Calculated properties

[PBE+D3] rhombohedral bismuth telluride (Bi2Te3) (R-3m), (0001) biaxial strain, ε_∥ = +2%, ε_⊥ = 0: computed energy gap = 0.21 eV; vs measured: unstrained Bi2Te3 (tetradymite-type, R-3m): band gap = 0.13 eV (300 K)
[HSEsol] GeSe, 2D form, strained +2.25% along both in-plane axes: computed energy gap = 1.10 eV
[PBE] rhombohedral ordered ZnSn0.5Ge0.5O3 (R3), under 8 GPa: computed energy gap = 1.92 eV
[PBEsol] Sc5GaN6 (P4/mmm), -1% biaxial strain in the (001) plane: computed energy gap = 0.00 eV
[PBEsol] cubic Sn-Bi compound Sn3Bi2 (Pn-3m), [111] axis strained by +4.5%, remaining dimensions unchanged: computed energy gap = 0.00 eV
[PBEsol] orthorhombic niobium platinum palladium silicide (Nb2PtPdSi2) (Pmn21), (001) biaxial strain, ε_∥ = +3%, ε_⊥ = 0: computed energy gap = 0.00 eV
[PBEsol] wurtzite AlAs, fixed GaAs cell: computed energy gap = 1.65 eV; vs measured: unstrained AlAs (F-43m): band gap = 2.2 eV (298 K)
[mBJ] trigonal GaAlBN3 (P3m1), under 5 GPa: computed energy gap = 4.17 eV
[HSE06] HfSSe, 2D form: computed energy gap = 1.43 eV
[GW (G0W0@PBE)] tetragonal ordered Sn0.25Si0.75 (P-4m2): computed energy gap = 0.64 eV
[GW (G0W0@PBE)] trigonal ordered MoS0.5Se1.5 (P3m1), under biaxial strain of -1.5% in the (0001) plane: computed energy gap = 1.02 eV
[PBEsol+U] cubic potassium zinc zirconium oxide (K2ZnZrO4) (F-43m): computed energy gap = 2.14 eV